compound & symmetry & system & method & remark & result \\
\hline
dissociation of adsorbed SiH$_2$Cl$_2$ into adsorbed SiHCl$_2$ and H on Co/Si-terminated CoSi(100) with 20.5 preadsorbed Co atoms per nm² & - & A = 1.17 nm² & harmonic transition-state theory on r²SCAN+rVV10//rev-vdW-DF2 & the same calculation in rev-vdW-DF2 missed its lab check on clean surfaces' barriers; the energy of spin polarization is rev-vdW-DF2's; an adsorbed state may be short-lived; the saddle is mainly another motion than the bond's breaking; the slab's lower magnetic state isn't used; further bonds break past the saddle & log10 of the reverse rate constant in s⁻¹ at 300 °C, per site at unit coverages -11.5 \\
bare wurtzite ZnO(10-10) & - & C atom (in C9H24HfN3; bonded to 2 H, N and C; one of 3 alike) of the adsorbed product of the step Hf(NEtMe)4 → Hf(NEtMe)3* + NEtMe*, coverage 0.75 per nm² & r²SCAN ΔSCF on r²SCAN+rVV10 geometries & not checked against measurements; the product may have lower forms & C 1s XPS peak shift in binding energy, referenced to C with bonds to 2 H, N and C in Hf(NEtMe)4 vapour -0.03 eV; initial-state part of the C 1s shift (relative to C bonded to 2 H, N and C in gaseous Hf(NEtMe)4) 1.06 eV; final-state (screening) part of the C 1s shift (relative to C bonded to 2 H, N and C in gaseous Hf(NEtMe)4) -1.09 eV \\
otherwise H-passivated 4H-SiC(0001) surface with bilayer-high steps & - & reaction SiCl2(g) → SiCl2* (addition to dangling bonds; one Si atom bonds to the bare site) at a bare C atom at a step's edge, next to an H-covered C atom, in-plane cell area 2.62 nm² & r²SCAN+rVV10 & - & ZPE correction to the adsorption energy of the unreacted adsorbed state 0.02 eV; zero-point vibrational energy (ZPVE) correction to the reaction energy of the product relative to the separated reactants 0.05 eV \\
c-C(CHCH$_2$)CHCHCHCHCH/Mo(111) & - & - & rev-vdW-DF2 & this method missed its lab check & binding energy to the surface (negative if bound) -3.16 eV; formation energy referenced to gas-phase CH$_4$ and H$_2$ 5.74 eV \\
NiSi2 & Fm-3m & randomly placed C atoms on Si sites, 12.1 per 100 lattice sites, or 18% of the Si sites & DFT-PBEsol & the lattice partly rebuilt itself on relaxing; a cell changed shape, which a film might not allow; not fully relaxed & rms displacement u$_{rms}$ of atoms from their lattice sites 0.67 Å; largest principal strain against the perfect crystal at equal volume (in any cell, uncertain by up to 2 points) 5.0 % \\
amorphous In-Ga-Zn oxide (In:Ga:Zn = 10:1:1) & - & O atom (bonded to 4 In; to 3 In without the defect; 3.62 Å from the defect) at interstitial H (charge -1; as a hydroxyl; nearest metals In at 2.6 Å, Ga at 2.6 Å, Ga at 2.8 Å, In at 2.8 Å and In at 3.1 Å) & HSE06 on r²SCAN geometries & such values missed their lab check; a learned potential made the glass; it may ionize in a larger cell; metals trap two of the electrons, and in HSE06 such forms are almost never as stable as charge +1; includes a lasting rearrangement of the glass & ¹⁷O quadrupolar coupling constant C_Q -3.59 MHz \\
reaction cyclo[C(CH3)(NCH3)N(CH3)Si]* → SiN(C(CH3)(NCH3))(CH3)* on Ir(111) & - & - & rev-vdW-DF2 & - & transition-state C–Si bond length for the bond being broken 2.76 Å; magnitude of the TS imaginary frequency with the slab atoms held fixed 44 cm-1; net QTAIM charge on the adsorbate in the transition state 0.64 e; ZPVE correction to the forward barrier height -0.03 eV \\
In-Ga-Zn oxide (amorphous, 1:3:2 metal atomic ratio) & - & metal with a share of the trapped electrons at an O vacancy (charge 0) & HSE06 on r²SCAN geometries & such values missed their lab check; a learned potential made the glass & site-averaged magnitude of the ⁶⁷Zn NMR quadrupolar coupling C_Q (4 such Zn sites) 24.5 MHz; minimum absolute nuclear quadrupole coupling constant C_Q of zinc-67 among 4 sites where that atom is zinc 13.4 MHz; max abs(C_Q) of ⁶⁷Zn over 4 sites where the atom is Zn 37.3 MHz; 1σ width of the distribution of zinc-67 quadrupolar coupling (C_Q) magnitudes over 4 Zn sites 10.1 MHz; ⁷¹Ga nuclear quadrupole coupling constant C_Q (mean absolute value, 23 sites with Ga in that position) 19.5 MHz; smallest magnitude of the ⁷¹Ga quadrupole coupling constant C_Q over 23 sites where the metal is Ga 5.8 MHz \\
reaction Ti(CH3NCH2)* → Ti* + CH3NCH2* on Si-terminated C54-TiSi2(111) & - & - & r²SCAN+rVV10//rev-vdW-DF2 & this method puts whole depositions too far uphill & ΔE$_{rxn}$ (species adsorbed separately) -0.03 eV \\
a Ga dangling bond (backed by two As and one O) near the interface of Al2O3 on cation-terminated In0.5Ga0.5As(001) & - & 0.4 Å into the In0.5Ga0.5As from interface 1, the upper cation-terminated (001) face of In0.5Ga0.5As against Al2O3 & TASK & one site in one model; one charge is only metastable; the same calculation in HSE06 failed its lab check on Si and SiC & (0/-1) charge transition level above the VBM of In$_{0.5}$Ga$_{0.5}$As 0.98 eV \\
intermediate in the aqueous cleavage of the Si-C bond of Si(OSiH3)2(OH)-CH3 (a cluster model of a low-k organosilicate) by HF2⁻ & - & 3 further explicit waters, etchant at 1 mol/L, associative path; at this point: adduct & ωB97M-V/SMD//B3LYP-D4 & - & bond order (Wiberg) of the Si–C linkage to the departing fragment 0.79; q$_{IAO}$(central Si) 1.82 e; IAO charge q(C) of the leaving atom -0.92 e; Si-F Wiberg bond order (new bond) 0.50 \\
non-crystalline SiO$_2$ with 4.1 surface OH groups per square nanometer & - & reaction [C4H11O2Si]* + Mo(CO)6 → [C4H11O2Si]Mo(CO)5* + CO at a full inhibitor layer of butyltrihydroxysilane (bound by Si(nBu)(OH)3 + H* → SiC4H11O2* + H2O; 2.8 per nm²), 1.45 nm² supercell, gas pressure 10 Pa & transition-state theory on r²SCAN+rVV10 & not checked against measurements; an unconfirmed saddle; one patch of a glass that a learned potential made; the separated products may be too high; the slab has a lower form; with estimated vibrations & lg(r$_{net}$ / s⁻¹) per site, competing pathways excluded, T = 150 °C -9.3; lg(r$_{net}$ / s⁻¹) per site, competing pathways excluded, T = 250 °C -7.6; lg(r$_{net}$ / s⁻¹) per site, competing pathways excluded, T = 350 °C -6.4 \\
OH-containing amorphous SiO$_2$ (OH/Si molar ratio 1/6, cell composition Si$_{36}$O$_{75}$H$_6$) & - & reaction Si-O + HF → Si-F + H-O of one molecule with one Si-O bond, lowest value found among bonds of this type & r²SCAN+rVV10 & barely checked against measurements; the glass is a bond-switching model; probably about 0.2 eV too low, to judge by coupled cluster on molecules; the attacked bond doesn't fully break & energy of the transition state with respect to the separated reactants (free molecule and glass) 0.44 eV \\
electron-attachment-induced fragmentation of vapor-phase AsF$_2$ into AsF⁻ and neutral F & - & - & ωB97M-V//ωB97X-D3(BJ) & not checked against measurements & thermodynamic energy threshold E$_{thr}$ at 0 K 3.55 eV \\
TaSi$_2$ & P6$_2$22 & point defect Co$_{Ta}$ & PBEsol on r²SCAN geometries & - & magnetic moment on the Co atom 0.0 μB \\
a-InGaZnO$_4$ model prepared by cooling at 3 K/ps & - & O vacancy holding one H (charge 0; as H on metal; the missing O was bonded to 1 In, 1 Ga and 2 Zn; nearest metals Ga at 1.8 Å, Zn at 2.1 Å, In at 2.4 Å, Zn at 2.5 Å and Ga at 3.5 Å) & HSE06 on r²SCAN geometries & not checked against measurements; a learned potential made the glass; it may ionize in a larger cell; this form is never the stable one in HSE06 & In, Ga and H hyperfine-induced ESR width (SD of the full spectrum about its centre) 68.1 mT; overall ESR hyperfine broadening from In, Ga and H nuclei (standard deviation σ, single dominant nucleus excluded) 22.0 mT; participation ratio (PR) of the spin density as a fraction of a roughly 170-atom cell 0.038 \\
Au diffusion along the Σ9 (221)[1-10] symmetric tilt grain boundary in fcc Cu & - & - & RPBE & the same calculation in r2SCAN missed its lab check & migration barrier of the Au_Cu–V_Cu complex in the [11$\bar{4}$] direction 0.72 eV; Au interstitial(cy) migration barrier along [11$\bar{4}$] 0.74 eV \\
beta-Si$_3$N$_4$ & P6$_3$/m & point defect N$_{Si}$, charge -3, atom: N with 2 N at 1.48 to 1.62 Å and 1 Si at 1.89 Å, part of the defect & HSE06 ΔSCF on r²SCAN geometries & such values missed their lab check & N 1s core-level shift with respect to the site-averaged pristine bulk value -0.67 eV \\
hydroxylated monoclinic ZrO2(-111), with 4.5 bridging OH per nm², after adsorbing 6.0 HCl per nm² & - & 1.33 nm² cell & r²SCAN+rVV10 & a rebuilt layer, which a real surface needn't reach & ⟨q$_{Bader}$⟩ before modification, surface O sites taking up 1 added H -1.28 e; q_O from Bader analysis, averaged over surface O with 1 bonded added H, after modification -1.29 e; initial mean bond distance to back-bonded Zr neighbors, intact bonds, for surface O that takes up 1 added H 2.139 Å; final mean length of surviving O–Zr back bonds at surface O coordinated by 1 added H 2.275 Å \\
hexagonal WC & P-6m2 & - & r²SCAN with spin–orbit coupling + Boltzmann transport & the same calculation in r2SCAN missed its lab check & electron-phonon resistivity at 673 K along [100] 47.5 micro-ohm cm; phonon-limited electrical resistivity along c at 673 K 43.3 micro-ohm cm; ρ$_{ph}$,avg at 673 K (average over directions) 46.0 micro-ohm cm \\
amorphous HfO2 with 6.7 OH per nm² & - & reaction [C4H9S]* + Hf(OtBu)4 → OtBu* + [C4H9S]Hf(OtBu)3 (Hf(OtBu)4 = tetrakis(tert-butoxo)hafnium) at a full inhibitor layer of butanethiol (bound by BuSH + OH* → C4H9S* + H2O; 3.3 per nm²), 1.19 nm² cell & optB88-vdW//r²SCAN+rVV10 & not checked against measurements; from a constrained structure, not a true saddle; one patch of a glass that a learned potential made & transition-state energy referenced to the reactants at infinite separation 0.45 eV \\
conversion of Rh(acac)3 adsorbed on Rh(111) to surface-bound Rh(CH$_3$C(O)CHC(CH$_2$)O)(acac)2 plus one hydrogen adatom & - & acac: acetylacetonate & harmonic transition-state theory on RPBE//rev-vdW-DF2 & - & log10 of the reverse rate constant in s⁻¹ at 300 °C, per site at unit coverages 11.5; base-10 logarithm of the reactive sticking coefficient at 300 °C -26.2 \\
pristine TiN(100) & - & tetrakis(dimethylamido)hafnium adsorbed on a full inhibitor layer of butanal (bound by butanal → C4H7O* + ½ H2; 5.6 per nm²), supercell area of 1.78 nm² & optB88-vdW//r²SCAN+rVV10 & not checked against measurements & non-dissociative adsorption energy (negative if bound) -0.96 eV \\
Si–O bond cleavage in Si(OSiH$_3$)$_2$(OH)-OSiH$_3$ (SiO$_2$ cluster model) by HF with HCl in aqueous solution & - & associative reaction path, 1 M etchant as a preformed complex, 3 added explicit waters & LC-ωPBE-D3(BJ)/SMD//B3LYP-D4 & this method missed its lab check; the change with temperature is unreliable & common logarithm of the transition-state theory (TST) rate per bond per second with 1 molar pre-associated etchant at 80 °C 1.1 \\